InGaZnO4 [P2/m, no. 10], complex formed by zinc-site lithium and an oxygen vacancy, Ga and Zn ordered in rows, charge 0, spin 1/2, on the O site with 3 In and 1 Zn at a mean 2.12 Å, about Cs symmetry, nucleus: Li with 4 O at 1.91 to 2.00 Å, part of the defect, 3.93 Å from the atom with the most spin by r2SCAN on HSE06 geometries (remark: this charge is never the stable one) => ⁷Li isotropic hyperfine coupling constant -1.73 MHz, b(⁷Li) in A∥ = a + 2b 0.69 MHz, ⁷Li quadrupolar coupling constant CQ -0.17 MHz, spin-up minus spin-down electron count in the atom's Voronoi cell 0.037 electrons